- Ba2HfOS3 [Immm], (010) surface, 10.0 Å film: MACE-MPA-0 (machine-learned potential) surface energy 0.53 J/m2
- TaNbCN [P63mc, hexagonal], neutral antisite Nb on the Ta sublattice (NbTa), 32-atom cell, μi = μi(pure element): PET-MAD-S 1.6 (machine-learned potential) formation energy 0.06 eV
- Sr3SeTe2 [C2/m, monoclinic], S at the Se position (SSe), substituted fraction x = 1/5: SevenNet-l3i5 (machine-learned potential) substitution energy -0.03 eV
- In6AlSb7 [I-4m2, tetragonal], Ga at the In position (GaIn) (site 1 of 3), substituted fraction x = 1/12: r2SCAN meta-GGA lattice constant a 4.573 Å, lattice constant c 45.31 Å, mean distance from the doped site to its 4 nearest neighbours 2.684 Å, change in volume per atom -1.395 %
- Cs2SnBrCl3I2 [Fmm2, orthorhombic]: HSE06 hybrid DFT density 3.873 g/cm³, mean distance to the nearest neighbour 2.890 Å, lattice constant a 10.82 Å, lattice constant b 11.37 Å, lattice constant c 11.50 Å, mean distance from Br to its nearest neighbour 2.635 Å
- InAl8 [I4/mmm], (001) surface, 8.0 Å film: vdW-DF2 (remark: doubtful) density of states within about 0.2 eV of the Fermi level 0.500 states/eV per atom
- Ga6Al2N5As3 [P1, triclinic]: r2SCAN meta-GGA density of states within about 0.4 eV of the Fermi level 0.041 states/eV per atom
- Cu2Al2STe3 [C2, monoclinic], Sb at the S position (SbS), substituted fraction x = 1/4: AM05 (remark: doubtful: it includes the strain energy of another functional's geometry) substitution energy 1.96 eV
- wurtz-stannite Cu2ZnSiS4, Sn at the Zn position (SnZn), substituted fraction x = 1/4: DFT (PBEsol) substitution energy 1.58 eV
- Ti3Ir2Pt, (101) film, about 11 Å thick ({301} on the underlying tetragonal axes): DFT (PBEsol) lattice constant a 2.868 Å, lattice constant b 11.15 Å, mean distance to the nearest neighbour 2.591 Å, height between the outermost atoms 9.886 Å
- In2O3 [Pbcn], (010) surface, 8.3 Å film: r2SCAN meta-GGA electron affinity 5.79 eV; vs experiment: In2O3 (Ia-3): electron affinity 4.5 eV
- Na2MgZrSe4 [P2/m], neutral Mg vacancy, 32-atom cell: HSE06 hybrid DFT calculated widest gap near the Fermi level 1.422 eV, calculated gap between filled and empty levels 0.000 eV, net spin moment of the cell 0.000 μB, largest spin moment on one atom 0.000 μB